Simulation summary

Q: What does HSE06 give for the (100) K3InBr4 surface (I4/mmm) (16.3 Å thick film)?
A: The theoretical bandgap energy is 3.32 eV.

Q: What does HSE06 give for the (001) Ag2Zn8Ga surface (C2/m) (6.3 Å thick film)?
A: The theoretical bandgap energy is 0.00 eV.

Q: What does r²SCAN give for the (001) YAuSi surface (Pnma) (7.7 Å thick film)?
A: The theoretical bandgap energy is 0.00 eV.

Q: What does r²SCAN give for the (110) RbHgF2Br surface (P21/m) (7.8 Å thick film)?
A: The theoretical bandgap energy is 3.02 eV.

Measurements on bulk CuI (sphalerite, F-43m) find a band gap of 2.95 eV (298 K, direct).
Task: estimate the HSE06 result for the (110) γ-copper monoiodide surface (F-43m) (10.5 Å thick film).
Answer: theoretical bandgap energy 2.93 eV

Task: estimate the HSE06 result for Na2HgGeS4 (Fmm2).
Answer: theoretical bandgap energy 2.28 eV

Task: estimate the PBEsol result for the (100) surface plane of SrSeO4 (strontium selenate) (Cmcm) (11.2 Å thick film).
Answer: theoretical bandgap energy 3.83 eV

Task: estimate the HSE12 result for the (100) BaMn2Bi2 surface (I4/mmm) (6.8 Å thick film) (remark: not the ground state).
Answer: theoretical bandgap energy 0.00 eV